Within LDA, indium monoselenide (#8) is found to have a volume of 29 Å³ per atom. Within rVV10, neutral Vac_Te (site 4 of 8) in Ge₂BiSb₃Te₈ (#8) (42-atom supercell, referenced to the pure elements) is found to have a formation energy of 1.6 eV. Within BEEF-vdW, the (110) surface of Pd2In (C2/m) (7.4 Å film) is found to have a work function of 4.5 eV. Ni₂Pt₂Al₃Si₅ (#42) was studied in r²SCAN+rVV10 (remark: doubtful), where its density of states within about 0.4 eV of the Fermi level equals 0.237 states/eV per atom. Neutral Be_Zn (site 1 of 2) in MgBeZn₂Te₄ (#156) (periodic cell with 32 atoms) was studied in GGA-PBEsol, where its theoretical widest gap near the Fermi level equals 1.693 eV and its theoretical gap between filled and empty levels equals 1.693 eV. Al₅InGa₂Sb₄As₄ (#1) was studied in SevenNet-l3i5+D3(BJ) (machine-learned potential), where its formation energy equals 0.0 eV per atom. Ga₄AlN₂AsP₂ (#6) was studied in r²SCAN, where its formation energy equals -0.3 eV per atom. Within TM, BeAg₂SnSe₄ (#121) is found to have a theoretical gap between filled and empty levels of 0.051 eV. Within r²SCAN, Pd substituting for Ca in Ca2Al2O5 (Ima2) (1 in 8) is found to have a net spin moment of the cell of 2 μB and a largest spin moment on one atom of 1.303 μB. Within r²SCAN, neutral Vac_O (6-fold site) in BaNi₂Sn₂O₇ (#139) (24-atom supercell, referenced to the pure elements) (remark: not the ground state; doubtful: it includes the strain energy of another functional's geometry) is found to have a formation energy of 4.6 eV. The (101) surface of TaIr2 (I41/amd) (7.7 Å film) was studied in vdW-DF-cx, where its work function equals 4.3 eV. La₂AsTe (#59) was studied in HSE03, where its elastic Debye temperature equals 246.9 K. NiVO₄(001) (#12) (film thickness 18.0 Å) was studied in GGA-PBEsol, where its density of states within about 0.2 eV of the Fermi level equals 0.306 states/eV per atom, its spin polarisation near the Fermi level equals 3.93 % and its largest spin moment on one atom equals 0.840 μB. Within GGA-PBEsol, Ge₃C₂(110) (#44) (film thickness 11.4 Å) is found to have an electron affinity of 4.4 eV. Within LDA, HfTaAl₄ (#216) is found to have a density of states within about 0.4 eV of the Fermi level of 0.464 states/eV per atom. Sc₂ZrAlSi (#123) was studied in PET-OMAD-S (machine-learned potential), where its volume equals 23 Å³ per atom.